Calculated properties

MoZrC2 (space group R-3m), at 9 GPa; PBEsol; calculated electronic band gap: 0.00 eV
MnS (space group P63/mmc), at 20 GPa; PBE; magnetic moment: 0.00 μ_B/atom
HfNiO3 (space group R-3), spins ferromagnetic; SCAN; maximum spin magnetic moment on a single atom: 1.696 μ_B
Ba2CaHf3O9 (space group Amm2), -2.4% uniaxial strain along [100]; PBE; electron effective mass m*: 0.60 mₑ
HfZrTiSe6, sheet, +1.5% biaxial strain in its plane; RPBE; valence band maximum below the vacuum level: 5.46 eV
Sr2TiSnO6 (space group Amm2), on the lattice of Ba2TiSnO6; HSEsol; calculated electronic band gap: 3.77 eV
GaAsS2Se2 (space group Pm); PBE+D3(BJ); N(E) within ~0.2 eV of E_F: 0.490 states/eV per atom
ZrCl4 (space group P2/c), -3% uniaxial strain along [100]; r2SCAN+rVV10 (remark: doubtful); harmonic average of the effective mass of holes over crystal directions: 1.913 mₑ
PbSe, sheet, +2.4% biaxial strain in its plane; PBEsol; valence band maximum below the vacuum level: 4.68 eV
Hf2GeSiO8 (space group I-4), +3% uniaxial strain along [100], other dimensions held; PBEsol; calculated E_g^dir: 4.428 eV
Ni6CoMn (space group P4/mmm), +1.6% biaxial strain in the (001) plane; MEAM (force field); E(ε) − E(0): 3.746 meV atom⁻¹; mean in-plane stress (negative in compression): 3.323 GPa
Hg2PCl (space group R3m); PBEsol; enthalpy of formation: -0.14 eV per atom
Mo2W5N7 (space group P-6m2); PET-OMat-S (machine-learned potential); bulk elastic modulus: 355 GPa
CsGeI3 (space group R3m); r2SCAN; electron effective mass m*: 0.24 mₑ
PbTe, 2D form; PBEsol; electron affinity: 3.36 eV
CuGaSSe (space group P3m1); PBE; calculated electronic band gap: 0.00 eV; vs experiment: CuGaSSe (I-42d): optical gap 1.92 eV (absorption)
Sc3InN4 (space group C2/m); PET-OMAD-S (machine-learned potential); enthalpy of formation: -1.51 eV per atom
Ga2Fe3Mo3 (space group R-3m); PBEsol; enthalpy of formation: -0.02 eV per atom
Y2O3 (space group R-3), at 2 GPa; optB88-vdW; calculated electronic band gap: 4.42 eV; vs experiment: Y2O3 (Ia-3) at ambient pressure: band gap 5.6 eV (approximate)
Cu2Cr2PAs (space group P4mm); PBEsol; N(E) within ~0.2 eV of E_F: 0.485 states/eV per atom; degree of spin polarisation around E_F: -0.61 %; maximum spin magnetic moment on a single atom: 2.474 μ_B
NiPtFeMn (space group Pmmm), +1% biaxial strain in the (100) plane; PBEsol (remark: not the ground state); N(E) within ~0.2 eV of E_F: 1.169 states/eV per atom; degree of spin polarisation around E_F: 24.11 %; maximum spin magnetic moment on a single atom: 2.686 μ_B; E(ε) − E(0): 1.897 meV atom⁻¹; mean in-plane stress (negative in compression): 2.443 GPa
Na2PdC2 (space group P-3m1), at 2.5 GPa; BLYP; electron effective mass m*: 0.24 mₑ
TiSiO4 (space group P321); MACE-MPA-0 (machine-learned potential); softest optical mode frequency at q = 0 (negative if unstable): -49.04 cm^-1
1T-PtS2 (space group P-3m1), on the lattice of PtSe2; HSE06+SOC; calculated electronic band gap: 0.72 eV; vs experiment: unstrained PtS2 (P-3m1): band gap 0.95 eV